Simulation summary

MgIr2Al (P4/mmm, tetragonal)
functional: r2SCAN meta-GGA
plasma energy ħω_p: 7.12 eV
√⟨v_F²⟩: 11.1 ×10⁵ m/s
ρλ: 10.9 ×10⁻¹⁶ Ω m²
plasma frequency along the direction where it is lowest: 6.69 eV
largest principal plasma frequency: 7.33 eV
ρλ along the most favorable axis: 10.3 ×10⁻¹⁶ Ω m²

Sc6CrTe2 (P-62m, hexagonal)
functional: r2SCAN meta-GGA
plasma energy ħω_p: 1.31 eV
√⟨v_F²⟩: 1.61 ×10⁵ m/s
ρλ: 47.2 ×10⁻¹⁶ Ω m²
plasma frequency along the direction where it is lowest: 1.16 eV
largest principal plasma frequency: 1.58 eV
ρλ along the most favorable axis: 33.4 ×10⁻¹⁶ Ω m²

Ba2NiPt4Sn3 (P-4m2)
functional: r2SCAN meta-GGA
plasma energy ħω_p: 3.90 eV
√⟨v_F²⟩: 5.05 ×10⁵ m/s
ρλ: 17.1 ×10⁻¹⁶ Ω m²
plasma frequency along the direction where it is lowest: 2.48 eV
largest principal plasma frequency: 4.45 eV
ρλ along the most favorable axis: 13.2 ×10⁻¹⁶ Ω m²

MgPt2Ge (Cmcm, orthorhombic)
functional: r2SCAN meta-GGA
plasma energy ħω_p: 5.01 eV
√⟨v_F²⟩: 8.35 ×10⁵ m/s
ρλ: 16.9 ×10⁻¹⁶ Ω m²
plasma frequency along the direction where it is lowest: 3.75 eV
largest principal plasma frequency: 5.87 eV
ρλ along the most favorable axis: 12.0 ×10⁻¹⁶ Ω m²

Ca5PdPt2 (I4/mcm, tetragonal)
functional: r2SCAN meta-GGA
plasma energy ħω_p: 2.43 eV
√⟨v_F²⟩: 4.03 ×10⁵ m/s
ρλ: 35.5 ×10⁻¹⁶ Ω m²
plasma frequency along the direction where it is lowest: 2.25 eV
largest principal plasma frequency: 2.74 eV
ρλ along the most favorable axis: 26.7 ×10⁻¹⁶ Ω m²

ZrPdAl (P-62m, hexagonal)
functional: r2SCAN meta-GGA
plasma energy ħω_p: 2.79 eV
√⟨v_F²⟩: 4.22 ×10⁵ m/s
ρλ: 27.1 ×10⁻¹⁶ Ω m²
plasma frequency along the direction where it is lowest: 1.10 eV
largest principal plasma frequency: 4.57 eV
ρλ along the most favorable axis: 10.2 ×10⁻¹⁶ Ω m²

CaRu2Al9 (P6/mmm, hexagonal)
functional: r2SCAN meta-GGA
plasma energy ħω_p: 2.75 eV
√⟨v_F²⟩: 4.62 ×10⁵ m/s
ρλ: 32.1 ×10⁻¹⁶ Ω m²
plasma frequency along the direction where it is lowest: 2.15 eV
largest principal plasma frequency: 3.67 eV
ρλ along the most favorable axis: 19.5 ×10⁻¹⁶ Ω m²

RhPtGa (Pnma, orthorhombic)
functional: r2SCAN meta-GGA
plasma energy ħω_p: 3.26 eV
√⟨v_F²⟩: 3.53 ×10⁵ m/s
ρλ: 18.4 ×10⁻¹⁶ Ω m²
plasma frequency along the direction where it is lowest: 2.69 eV
largest principal plasma frequency: 3.92 eV
ρλ along the most favorable axis: 14.5 ×10⁻¹⁶ Ω m²

La3Ag2In (P4/mmm, tetragonal)
functional: r2SCAN meta-GGA
plasma energy ħω_p: 3.54 eV
√⟨v_F²⟩: 4.11 ×10⁵ m/s
ρλ: 18.3 ×10⁻¹⁶ Ω m²
plasma frequency along the direction where it is lowest: 3.44 eV
largest principal plasma frequency: 3.59 eV
ρλ along the most favorable axis: 17.9 ×10⁻¹⁶ Ω m²

LaNiCuSi2 (I-4m2, tetragonal)
functional: r2SCAN meta-GGA
plasma energy ħω_p: 5.20 eV
√⟨v_F²⟩: 6.42 ×10⁵ m/s
ρλ: 12.1 ×10⁻¹⁶ Ω m²
plasma frequency along the direction where it is lowest: 4.77 eV
largest principal plasma frequency: 5.96 eV
ρλ along the most favorable axis: 9.47 ×10⁻¹⁶ Ω m²

Y2WMoC3 (Cm, monoclinic)
functional: r2SCAN meta-GGA
plasma energy ħω_p: 2.60 eV
√⟨v_F²⟩: 3.11 ×10⁵ m/s
ρλ: 25.0 ×10⁻¹⁶ Ω m²
plasma frequency along the direction where it is lowest: 2.11 eV
largest principal plasma frequency: 2.99 eV
ρλ along the most favorable axis: 19.5 ×10⁻¹⁶ Ω m²

NiSbAs (Pmn21)
functional: r2SCAN meta-GGA
plasma energy ħω_p: 4.28 eV
√⟨v_F²⟩: 5.36 ×10⁵ m/s
ρλ: 15.7 ×10⁻¹⁶ Ω m²
plasma frequency along the direction where it is lowest: 3.77 eV
largest principal plasma frequency: 4.88 eV
ρλ along the most favorable axis: 13.1 ×10⁻¹⁶ Ω m²

Sc5CoAu4 (P4/mmm, tetragonal)
functional: r2SCAN meta-GGA
plasma energy ħω_p: 4.62 eV
√⟨v_F²⟩: 5.17 ×10⁵ m/s
ρλ: 12.9 ×10⁻¹⁶ Ω m²
plasma frequency along the direction where it is lowest: 2.26 eV
largest principal plasma frequency: 5.43 eV
ρλ along the most favorable axis: 9.83 ×10⁻¹⁶ Ω m²

Ca2Pt3Ga5 (Ibam, orthorhombic)
functional: r2SCAN meta-GGA
plasma energy ħω_p: 3.03 eV
√⟨v_F²⟩: 4.62 ×10⁵ m/s
ρλ: 26.7 ×10⁻¹⁶ Ω m²
plasma frequency along the direction where it is lowest: 2.40 eV
largest principal plasma frequency: 3.55 eV
ρλ along the most favorable axis: 20.5 ×10⁻¹⁶ Ω m²

Sc2Ni5AlB2 (P4/mbm, tetragonal)
functional: r2SCAN meta-GGA
plasma energy ħω_p: 3.91 eV
√⟨v_F²⟩: 3.16 ×10⁵ m/s
ρλ: 11.1 ×10⁻¹⁶ Ω m²
plasma frequency along the direction where it is lowest: 3.23 eV
largest principal plasma frequency: 5.01 eV
ρλ along the most favorable axis: 7.81 ×10⁻¹⁶ Ω m²

HfZr4Zn3 (P4/mmm)
functional: r2SCAN meta-GGA
plasma energy ħω_p: 3.08 eV
√⟨v_F²⟩: 3.24 ×10⁵ m/s
ρλ: 18.2 ×10⁻¹⁶ Ω m²
plasma frequency along the direction where it is lowest: 1.39 eV
largest principal plasma frequency: 3.64 eV
ρλ along the most favorable axis: 13.3 ×10⁻¹⁶ Ω m²

Y4MgRu2Ag (R-3m, rhombohedral)
functional: r2SCAN meta-GGA
plasma energy ħω_p: 4.23 eV
√⟨v_F²⟩: 4.82 ×10⁵ m/s
ρλ: 13.9 ×10⁻¹⁶ Ω m²
plasma frequency along the direction where it is lowest: 4.07 eV
largest principal plasma frequency: 4.31 eV
ρλ along the most favorable axis: 13.3 ×10⁻¹⁶ Ω m²

CrPd5Bi (P4/mmm, tetragonal)
functional: r2SCAN meta-GGA
plasma energy ħω_p: 3.43 eV
√⟨v_F²⟩: 3.25 ×10⁵ m/s
ρλ: 16.4 ×10⁻¹⁶ Ω m²
plasma frequency along the direction where it is lowest: 3.33 eV
largest principal plasma frequency: 3.62 eV
ρλ along the most favorable axis: 14.7 ×10⁻¹⁶ Ω m²

half-Heusler MnPdSb (F-43m)
functional: r2SCAN meta-GGA
plasma energy ħω_p: 5.61 eV
√⟨v_F²⟩: 8.97 ×10⁵ m/s
ρλ: 14.5 ×10⁻¹⁶ Ω m²
degree of spin polarization of the current: 71 %

Zr3NiAu2Zn3 (P-62m, hexagonal)
functional: r2SCAN meta-GGA
plasma energy ħω_p: 3.06 eV
√⟨v_F²⟩: 2.74 ×10⁵ m/s
ρλ: 16.0 ×10⁻¹⁶ Ω m²
plasma frequency along the direction where it is lowest: 1.66 eV
largest principal plasma frequency: 4.75 eV
ρλ along the most favorable axis: 7.17 ×10⁻¹⁶ Ω m²

MoCoNi2 (Cmcm, orthorhombic)
functional: r2SCAN meta-GGA
plasma energy ħω_p: 2.49 eV
√⟨v_F²⟩: 2.01 ×10⁵ m/s
ρλ: 18.5 ×10⁻¹⁶ Ω m²
plasma frequency along the direction where it is lowest: 2.00 eV
largest principal plasma frequency: 3.22 eV
ρλ along the most favorable axis: 12.8 ×10⁻¹⁶ Ω m²

Pd5Ag2Zn (I4/mmm, tetragonal)
functional: r2SCAN meta-GGA
plasma energy ħω_p: 5.03 eV
√⟨v_F²⟩: 4.75 ×10⁵ m/s
ρλ: 10.5 ×10⁻¹⁶ Ω m²
plasma frequency along the direction where it is lowest: 4.94 eV
largest principal plasma frequency: 5.08 eV
ρλ along the most favorable axis: 9.90 ×10⁻¹⁶ Ω m²

Sr3NiAu (C2/m, monoclinic)
functional: r2SCAN meta-GGA
plasma energy ħω_p: 2.48 eV
√⟨v_F²⟩: 3.22 ×10⁵ m/s
ρλ: 29.8 ×10⁻¹⁶ Ω m²
plasma frequency along the direction where it is lowest: 2.10 eV
largest principal plasma frequency: 3.08 eV
ρλ along the most favorable axis: 22.6 ×10⁻¹⁶ Ω m²

La2ZnTe (Cmcm, orthorhombic)
functional: r2SCAN+rVV10
plasma energy ħω_p: 1.98 eV
√⟨v_F²⟩: 2.76 ×10⁵ m/s
ρλ: 38.0 ×10⁻¹⁶ Ω m²
plasma frequency along the direction where it is lowest: 0.56 eV
largest principal plasma frequency: 2.71 eV
ρλ along the most favorable axis: 21.2 ×10⁻¹⁶ Ω m²